Computed values

| crystal | system | theory | remark | result |
|---|---|---|---|---|
| bare Mo(110) | reaction Al(iBu)3 → C12H26Al* + H* (by C-H scission; Al(iBu)3 = triisobutylaluminium), 1.54 nm² cell, gas at 10 Pa | transition-state theory on rev-vdW-DF2//r²SCAN+rVV10 | this method missed its lab check on sticking probabilities; a lower path may exist; assumes that the H is carried off; with estimated vibrations | log10 of the net rate per site in s⁻¹, ignoring competing reactions (150 °C) 4.3; log10 of the net rate per site in s⁻¹, ignoring competing reactions (250 °C) 4.2; log10 of the net rate per site in s⁻¹, ignoring competing reactions (350 °C) 4.2; log10 of the net rate per site in s⁻¹, ignoring competing reactions (450 °C) 4.1 |
| m-zirconia | Si(O) defect, Wyckoff position 4e, coordinated by 3 Zr and 1 O at an average distance of 2.21 Å | r²SCAN with HSE06 band edges | a further charge may be stable | highest stable charge 6 e; lowest stable charge -2 e |
| bare Ru(0001) | RuO4 adsorbed on a full inhibitor layer of butylamine (bound by BuNH2 → C4H10N* + ½ H2; 2.5 per nm²), less one molecule per cell,, 1.57 nm² cell | r²SCAN+rVV10 | a better pose may have been missed; the adsorbed precursor has a lower state, perhaps behind a barrier | shortest distance from the molecule's O to the surface's Ru 1.92 Å; height of the precursor's Ru above the undisturbed layer's top heavy atom -2.0 Å; net Bader charge of the adsorbed molecule -1.91 e |
| hydroxylated monoclinic HfO2(-111), with 2.3 terminal OH and 2.3 bridging OH per nm² | O atom (bonded to C) of intact adsorbed tricarbonyl(2,3-dimethylbutadiene)ruthenium, coverage 0.76 per nm² | PBEsol ΔSCF on r²SCAN+rVV10 geometries | its lab check passed, but had no case like this | core-level O 1s binding energy (from the vacuum level of the adsorbate-free surface, calibrated to one measured line) 539.24 eV; core-level O 1s binding-energy shift (relative to the substrate's own line) 3.89 eV |
| Al(CH3)2BrCl on Al-terminated Al3Ta(110) | - | rev-vdW-DF2 | this method missed its lab check | formation energy (against Al(s), HBr(g), CH4(g), HCl(g) and H2(g)) -2.81 eV |
| zinc blende ZnO co-doped with 4.17% Li and 4.17% In on the cation sites | cell and ions relaxed to zero stress, single Zn44Li2In2O48 SQS cell | r²SCAN+rVV10 | - | effective coordination number of O 4.0; mean bond length of O 1.970 Å |
| amorphous Si28B6P4O75 (BPSG, 3 B : 2 P : 14 Si) | reaction Si-O + H2O → Si-OH + H-O of one molecule with one Si-O bond, site-averaged over 3 representative bonds | rev-vdW-DF2 on r²SCAN+rVV10 geometries | the same calculation in r2SCAN+rVV10 missed its lab check on reaction energies; the glass is a bond-switching model | reaction energy (from the free gas and the empty glass, negative if favourable) 0.24 eV |
| amorphous In-Zn oxide (In:Zn = 1:1) | O atom (bonded to 2 In and 2 Zn at 1.97 to 2.28 Å) (the lower in coupling of 2 such), defect-free, quenched sample 1 | r²SCAN | such values missed their lab check; a learned potential made the glass | quadrupole coupling C_Q of ¹⁷O -1.52 MHz; field-gradient asymmetry η 0.79 |
| the reaction Mo(NH2)F2* → Mo(NH)F2* + H* on Mo/N-terminated β-Mo2N(001) | - | rev-vdW-DF2 | this method puts whole depositions too far uphill | reaction energy (each species adsorbed separately) -0.10 eV |
| isolated neutral C–P diatomic system | different orbitals for different spins, lowest state found | scalar-relativistic r²SCAN | - | net number of unpaired spins (1.3 Å apart) 1; net number of unpaired spins (1.4 Å apart) 1 |
| loss of one H atom from adsorbed SiHN(CH3)2 to the W(110) surface, leaving SiN(CH3)2* and H* | - | harmonic transition-state theory on optB88-vdW//rev-vdW-DF2 | the same calculation in rev-vdW-DF2 missed its lab check on barriers | log10 of the backward rate constant in s⁻¹ (300 °C, per site at unit coverages) 7.6 |
| V_O defect in amorphous InGaZnO4 | averaged over sites | HSE06 (relaxed in HSE06) + transition-state theory with r²SCAN prefactors | a learned potential made the glass; not checked against measurements | log10 of the lowest-barrier hop's rate per second (charge +2, the vacancy moves, at 100 °C) 4.4; log10 of the lowest-barrier hop's rate per second (charge +2, the vacancy moves, at 250 °C) 6.9; log10 of the lowest-barrier hop's rate per second (charge +2, the vacancy moves, at 400 °C) 8.3 |